Calculated properties

Formula; Space group; Case; Theory; Remark; Result; observed
KZnP; #194; -; a fit to the RPA's screening (on r²SCAN's bands); -; range-separation parameter 1.18 Å⁻¹; -
Al2GeS4; #164; -; r²SCAN+rVV10; -; "electron DOS mass 1.21 m₀; smallest principal value of the conduction-band effective mass tensor 0.41 m₀; maximum directional electron effective mass 0.69 m₀; CB to CB+1 separation ΔE at the CBM k-point 0.15 eV; hole density-of-states effective mass 6.92 m₀; effective hole mass mh* along the direction of smallest mass 0.95 m₀"; -
GaAlHfS5; #164; -; r²SCAN+rVV10; -; volume per atom 20.9 Å^3/atom; -
Ni5O3(OH)4; #5; -; r²SCAN; -; volume per atom 8.2 Å^3/atom; -
Hg3MoO2F4; #5; non-spin-polarized; r²SCAN+rVV10; -; ΔHf -1.79 eV atom⁻¹; -
PtInAl; #64; -; r²SCAN; -; "width of the spectral range with hyperbolic behavior 0.00 eV; C* (CIE L*C*h) 5; color coordinate L* 83; a* (CIE 1976 L*a*b*) 4; b* color value (+ yellow, − blue) 3; minimum ħω_p over polarizations 5.54 eV"; -
Ce2N2S; #164; -; r²SCAN; -; ΔHf -1.96 eV atom⁻¹; -
Ti2TcAl; #225; -; r²SCAN; -; volume per atom 15.3 Å^3/atom; -
orthorhombic NaOH; -; -; a symmetry test for piezoelectricity; -; largest shear component of the piezoelectric tensor dij 0.0 pC/N; -
KAuSe; Cmcm; -; HSE06; -; static dielectric constant κ 11.0; -
NaCl-type GaTe; -; -; r²SCAN+rVV10; -; "density ρ 6.63 g cm⁻³; formation energy with respect to competing phases 185 meV atom⁻¹; cohesion energy 3.00 eV atom⁻¹; DOS(EF) 0.36 per eV per atom"; GaTe (monoclinic, C2/m): density = 5.44 g/cm³
La2ThBe3Si3; #193; -; r²SCAN+rVV10; -; "orientationally averaged coefficient of linear thermal expansion αL at 300 K from fully quasiharmonic r²SCAN calculations 7.6 ppm/°C; degree of cancellation of the positive CTE contribution by negative thermal expansion (NTE) modes at T = 300 K, calculated with r2SCAN 0.0 %"; -
Sr2ScTaO6; #12; -; r²SCAN; without LO-TO splitting; top zone-centre optical mode 838 cm-1; -
ordered K0.5Na0.5LiSO4; #164; -; r²SCAN+rVV10; -; calculated band gap 4.89 eV; -
LiZrSi; #129; -; r²SCAN; -; "density ρ 4.07 g cm⁻³; cohesion energy 4.57 eV atom⁻¹; DOS(EF) 0.465 per eV per atom"; -
TlSbS2; #11; -; HSE06; -; calculated band gap 1.43 eV; TlSbS2 (P-1): band gap = 1.54 eV (300 K, indirect, electroabsorption)
Hg2NbCl7; #8; -; r²SCAN+rVV10; -; "density ρ 4.61 g cm⁻³; formation energy with respect to competing phases 46 meV atom⁻¹; cohesion energy 2.94 eV atom⁻¹"; -
Sr2ScVO6; #12; -; r²SCAN, of the electrons alone, at long wavelengths; -; "refractive index 2.388; optical anisotropy Δn 0.002"; -
Ti3SnH; P4/mmm; -; r²SCAN; -; "density ρ 6.02 g cm⁻³; formation energy with respect to competing phases -33 meV atom⁻¹; DOS(EF) 0.60 per eV per atom"; -
CaMg3SiN4; I41/a; -; r²SCAN; -; "density ρ 3.02 g cm⁻³; formation energy with respect to competing phases -31 meV atom⁻¹; cohesion energy 4.65 eV atom⁻¹"; -
LiGeBr3; R3c; -; r²SCAN+rVV10, averaged at 300 K; -; avg. mh* 0.76 m₀; -
CaSiF6; #225; -; r²SCAN; -; net magnetization 0.00 μ_B/atom; -
Cr2SeCl2; #194; -; r²SCAN+rVV10; -; "density ρ 4.09 g cm⁻³; formation energy with respect to competing phases 31 meV atom⁻¹; cohesion energy 3.69 eV atom⁻¹; DOS(EF) 0.32 per eV per atom"; -
Rh3Pb; #221; -; r²SCAN; -; "density ρ 13.54 g cm⁻³; cohesion energy 4.72 eV atom⁻¹; DOS(EF) 1.054 per eV per atom"; -
SrLa2O4; R-3m; temperature: 300; Boltzmann equation in PET-MAD, on a structure that the potential relaxed and DFT didn't; -; "coherence fraction κC/κL at 300 K (MLIP, BTE) 8 %; Γ_4ph/Γ_total of heat-carrying modes (300 K, BTE, ML potential) 8 %; Λ50 at 300 K (phonon BTE, MLIP) 7.9 nm"; -
BiCuOSe; P4/nmm; -; HSE06; -; net magnetization 0.00 μ_B/atom; -
GdF3; #176; -; r²SCAN; -; ΔHf -4.39 eV atom⁻¹; GdF3 (Pnma): formation enthalpy = -4.38 eV/atom (298 K)
Sb2O3; P21; -; r²SCAN+rVV10; -; net magnetization 0.00 μ_B/atom; -
SbTeCl; #156; -; HSE06; -; calculated band gap 1.53 eV; -
chalcopyrite CuGaS2; I-42d; -; r²SCAN; -; "density ρ 4.40 g cm⁻³; formation energy with respect to competing phases -68 meV atom⁻¹"; density = 4.45 g/cm³ (single crystal)
Dy3S4; #220; -; r²SCAN; -; "density ρ 7.20 g cm⁻³; formation energy with respect to competing phases 98 meV atom⁻¹; DOS(EF) 0.60 per eV per atom"; -
Li2YRh2; #139; -; r²SCAN; -; ΔHf -0.24 eV atom⁻¹; -